Simulation summary

Cd4Al6O12S in I-43m by AM05 (remark: doubtful) → reciprocal of the direction-averaged inverse hole effective mass 5.334 mₑ